compound & space group & functional & G [GPa] & elastic modulus (E) [GPa] \\
\hline
ScSiSe$_3$ & R-3 & DFT-r2SCAN & 15 & 38 \\
TlPd$_5$As & P4/mmm & r2SCAN+rVV10 & 49 & 132 \\
Hg$_4$MgEr$_3$ & Im-3m & DFT (LDA) & 40 & 104 \\
HfFeTe & F-43m & DFT-r2SCAN & 87 & 219 \\
LiNaKAs & P6$_3$mc & DFT-r2SCAN & 13 & 31 \\
Dy6TeO12 & P21/c & DFT-r2SCAN & 74.9 & 194 \\
Cu$_3$SrNa$_2$Sb$_3$ & P6$_3$/mcm & r2SCAN+rVV10 & 20 & 52 \\
Be4As2Te & I-4m2 & DFT-r2SCAN & 57 & 136 \\